Calculated properties

[r²SCAN] tetragonal TaPt3Al2 (P4/mmm, tetragonal): Ta 5d orbital occupancy per atom = 4.0, barycentre of the filled part of the Ta 5d band referenced to the Fermi energy = -2.82 eV, Pt 5d orbital occupancy per atom = 9.0, barycentre of the filled part of the Pt 5d band referenced to the Fermi energy = -4.67 eV, Al 3p orbital occupancy per atom = 2.3, barycentre of the filled part of the Al 3p band referenced to the Fermi energy = -5.44 eV
[r2SCAN+rVV10] monoclinic ZnGaAlTe2Se2 (C2, monoclinic): Zn 3d orbital occupancy per atom = 10, Zn 3d-band center vs. VBM (occupied states) = -6.86 eV, Ga 4s orbital occupancy per atom = 1.1, Ga 4s-band center vs. VBM (occupied states) = -7.17 eV, Ga 4p orbital occupancy per atom = 1.8, Al 3p orbital occupancy per atom = 1.7
[r²SCAN] cubic ScMgCd2 (Fm-3m, cubic): Sc 3d orbital occupancy per atom = 2.4, barycentre of the filled part of the Sc 3d band referenced to the Fermi energy = -1.59 eV, Cd 4d orbital occupancy per atom = 9.9, barycentre of the filled part of the Cd 4d band referenced to the Fermi energy = -9.32 eV
[r²SCAN] trigonal La3Cu2Zn2P4 (P-3m1, trigonal): Zn 3d orbital occupancy per atom = 10, barycentre of the filled part of the Zn 3d band referenced to the Fermi energy = -8.22 eV, P 3p orbital occupancy per atom = 4.1, barycentre of the filled part of the P 3p band referenced to the Fermi energy = -3.71 eV
[r²SCAN] tetragonal Nb5GaSi2 (I4/mcm, tetragonal): Si 3p orbital occupancy per atom = 2.8, barycentre of the filled part of the Si 3p band referenced to the Fermi energy = -3.28 eV
[r²SCAN] hexagonal Zr6PtIn2 (P-62m, hexagonal): Zr 4d orbital occupancy per atom = 3.0, barycentre of the filled part of the Zr 4d band referenced to the Fermi energy = -1.44 eV, Pt 5d orbital occupancy per atom = 8.7, barycentre of the filled part of the Pt 5d band referenced to the Fermi energy = -4.37 eV, In 5s orbital occupancy per atom = 1.2, barycentre of the filled part of the In 5s band referenced to the Fermi energy = -5.80 eV
[r2SCAN+U] triclinic LaCuFeO4(O2) (P1, triclinic): Fe 3d orbital occupancy per atom = 5.7, Fe 3d-band center vs. VBM (occupied states) = -4.98 eV, O 2p orbital occupancy per atom = 4.6, O 2p-band center vs. VBM (occupied states) = -2.81 eV
[r2SCAN+rVV10] KCeAgSe3 (P21/m): K 3p orbital occupancy per atom = 6.0, K 3p-band center vs. VBM (occupied states) = -13.68 eV, Ag 4d orbital occupancy per atom = 9.8, Ag 4d-band center vs. VBM (occupied states) = -3.91 eV, Ce 5d orbital occupancy per atom = 2.2, Ce 4f orbital occupancy per atom = 1.0
[r²SCAN] monoclinic AgBiF5 (C2/c, monoclinic): F 2p orbital occupancy per atom = 5.6, F 2p-band center vs. VBM (occupied states) = -3.42 eV
[r²SCAN] tetragonal Ba2CuSbO6 (I4/mmm, tetragonal): Ba 5p orbital occupancy per atom = 5.9, barycentre of the filled part of the Ba 5p band referenced to the Fermi energy = -10.51 eV, Cu 3d orbital occupancy per atom = 9.0, barycentre of the filled part of the Cu 3d band referenced to the Fermi energy = -2.96 eV, Sb 5s orbital occupancy per atom = 0.7, barycentre of the filled part of the Sb 5s band referenced to the Fermi energy = -8.32 eV
[r2SCAN+rVV10] triclinic Ba2YGaS5 (P-1, triclinic): S 3p orbital occupancy per atom = 5.0, S 3p-band center vs. VBM (occupied states) = -1.60 eV
[r²SCAN] tetragonal FeNi6Sb (P4/mmm, tetragonal): Sb 5p orbital occupancy per atom = 3.6, barycentre of the filled part of the Sb 5p band referenced to the Fermi energy = -5.48 eV